Computed values

HSE06 predicts that Mg6SeS5 (C2/m) has a calculated band gap of 3.53 eV. a hydrogen-like model (on r2SCAN+rVV10's band mass) predicts that a Pb substitutional on Sb (Pb_Sb) in antimony telluride (R-3m) (remark: a hydrogen-like estimate) has a defect's acceptor level, above the valence-band top of 0.00 eV and a defect's deepest level, from the nearer band edge of 0.00 eV. r2SCAN+rVV10 predicts that titanium trisulfide (P21/m) has a density of 3.22 g/cm³, an energy above competing phases of -25 meV/atom and a cohesive energy of 4.70 eV/atom. Measurements on it find a density of 3.25 g/cm³ (x-ray). HSE06 with spin-orbit coupling where it matters, averaged at 300 K, over all directions gives wurtzite gallium phosphide (P63mc) a mean hole mass in HSE06 of 0.64 mₑ. Measurements on GaP (cubic, F-43m) find a hole mass of 0.6 m_e. HSE06 gives defect pyrochlore potassium niobate a calculated band gap of 4.64 eV. HSE06 predicts that post-perovskite CaPtO3 has a calculated least direct gap of 3.22 eV. derived from HSE06, and from the study of self-trapping (r2SCAN+rVV10, with the carrier's self-interaction removed), with any spin-orbit correction predicts that La(CN2)Cl (P21/m) has a calculated band gap, with any spin-orbit shift, less the depth of the self-trapped hole's level of 3.59 eV. r2SCAN gives KTc3As2 (C2/m) a bulk modulus of 64 GPa. the study of doping limits (r2SCAN, against HSE06's band edges) gives CuTaS3 (Pnma) a n-type doping limit below the conduction-band bottom of -0.687 eV and a p-type doping limit above the valence-band top of -0.24 eV. r2SCAN gives CdZr6N4 (Cmcm) a density of 7.30 g/cm³, an energy above competing phases of 60 meV/atom, a cohesive energy of 6.37 eV/atom and a states at Fermi level of 0.36 per eV per atom. BEEF-vdW, on RPBE's structures gives a (100) slab of Ta4CN (C2/m) (slab: large) an adsorption energy of O by BEEF-vdW of -2.61 eV. HSE06 predicts that Ag4Bi2O5 (Pnna) has a formation energy of -0.53 eV per atom. r2SCAN gives Sc3NiSi2 (Pnma) a formation energy of -0.80 eV per atom. r2SCAN+rVV10 predicts that Fe5Ge (P-3m1) has a density of 8.24 g/cm³, an energy above competing phases of 8 meV/atom, a cohesive energy of 4.85 eV/atom and a states at Fermi level of 0.59 per eV per atom. r2SCAN predicts that a (114) slab of Ca3Cu4Sn4 (Immm) has a surface energy of 0.82 J/m². HSE06 predicts that Cu2ZnIn2S5 (C2221) has a calculated least direct gap of 1.49 eV and a calculated band gap with spin-orbit coupling of 1.48 eV.